Computed values

KSe6U2 in Immm, orthorhombic was studied in r2SCAN+rVV10, where its μ_U equals 2.01 μ_B.

CdCrF6Tl in Imma, orthorhombic was studied in r2SCAN+U, where its atomic volume equals 15.4 Å³ per atom.

Al16Fe3Zr4 in P4/mmm, tetragonal was studied in DFT-r2SCAN, where its mean Bader effective charge QB of Zr equals 1.10 e, its mean Bader effective charge QB of Fe equals -3.77 e and its mean Bader effective charge QB of Al equals 0.43 e.

TlPuF4 in P4/mmm was studied in r2SCAN+U, where its atomic volume equals 17.8 Å³ per atom.